Computed values

Ti3Bi (Pm-3n), Mg at the Bi position, on 1 of 8 sublattice sites; PET-MAD-S 1.6 (machine-learned potential); substitution energy: 2.07 eV
Ba4Zn2In (R-3m), (10-11) surface, 9.8 Å film; vdW-DF; work function: 0.36 eV
Zr2PtSi2 (P4/mbm), (100) surface, 12.7 Å film; DFT-PBEsol; work function: 3.64 eV
BiTeSe4 (P2/m), two-dimensional (2D) nanosheet, 4 layers thick; r2SCAN+D3(BJ); cleavage energy: 0.40 J/m²
Sr4ZnIn3(110) slab (P4/mmm), 5.6 Å thick; DFT-HSE06; work function: 2.75 eV
ordered Si1.5Ge0.5C (P-4m2), neutral Ge vacancy, vs. pure elements, 48 atoms/cell; DFT-PBEsol (remark: doubtful); formation energy: -1.50 eV
Rh4CoNi5 (C2/m); DFT-HSE06; calculated band gap: 0.00 eV
CoPt2Ni (Pmm2); r2SCAN+rVV10; density of states within about 0.2 eV of the Fermi level: 0.885 states/eV per atom; mean Fermi velocity: 3.579 10⁵ m/s; spin polarisation near the Fermi level: -68.14 %; largest spin moment on one atom: 2.190 μB
FePdAl2(110) slab (P4/mmm), 6.2 Å thick; BEEF-vdW; magnetic moment: 0.38 μB per atom
ordered HfTa0.5Nb1.5C3 (P-3m1), neutral C vacancy (next to 6 Nb), 48-atom supercell; r2SCAN+SOC; density of states within about 0.4 eV of the Fermi level: 0.294 states/eV per atom
La4RhPtTe2 (P2/m), neutral La vacancy (next to 2 Pt, 1 Rh and 3 Te), 32-atom cell, from the pure elements; DFT-r2SCAN; formation energy: 3.58 eV
MgCd6ZnSe8 (I-4m2), As substituting for Se (next to 3 Cd and 1 Mg), 1 in 16; DFT-r2SCAN; substitution energy: 2.39 eV
MgSnP(100) slab (P4/nmm), 17.5 Å thick; DFT (LDA); density of states within about 0.2 eV of the Fermi level: 0.238 states/eV per atom
Fe2CoGa (P4/mmm); DFT-HSE06; largest spin moment on one atom: 3.085 μB
Sc2IrAl (Fm-3m), Ta at the Sc position, on 1 of 16 sublattice sites; DFT-r2SCAN; substitution energy: 1.19 eV
MgHgS2 (Pna21), (010) surface, 8.1 Å film; DFT-HSE06; ionization energy: 6.81 eV
ordered In0.5Al1.5BP3 (P3m1), neutral Al vacancy (site 2 of 3), 36-atom supercell; DFT-r2SCAN; mean outward shift of the defect site's first shell of neighbours: -0.246 Å; largest shift of a host atom: 0.261 Å
BaAlNbO5 (C2/c); SevenNet-0 (machine-learned potential); bulk modulus: 118 GPa
ordered PtS0.25Se1.25Te0.5 (P3m1), P at the Se position (site 1 of 5), on 1 of 15 sublattice sites; OFR2; density of states within about 0.4 eV of the Fermi level: 0.284 states/eV per atom
BaCaCdSb2(100) slab (Cmc2_1), 4.7 Å thick; DFT-HSE06; calculated smallest direct gap: 1.340 eV
ordered In0.6Al0.4P0.8As0.2(100) slab (C2), 18.2 Å thick; mTASK; calculated smallest direct gap: 1.329 eV
TaRu2In(110) slab (Fm-3m), 8.9 Å thick; PET-OMAD-S (machine-learned potential); surface energy: 2.17 J/m²
Ru2PtAl3(101) slab (P4/mmm), 5.7 Å thick; DFT-r2SCAN; work function: 3.97 eV
CuZn15 (P-6m2); r2SCAN+rVV10 (remark: doubtful); density of states within about 0.4 eV of the Fermi level: 0.162 states/eV per atom